- IrNiSi in Pnma, (210) face: the study of adsorption in HSE06+D4 (starting from r²SCAN's structures) adsorption energy of CO by HSE06+D4 -2.428 eV